| Compound | Space group | Theory | Static permittivity entered in the AMSET transport calculation | Effective PO phonon energy ħω_PO [meV] |
|---|---|---|---|---|
| ordered CuGaTe1.5Se0.5 | C2, no. 5 | phonons at Γ and the response to a field (r²SCAN+rVV10) | 13.1 | 26 |